DFT results

r2SCAN predicts that Pt$_7$Sn (Fm-3m) has a bulk modulus K of 244 GPa.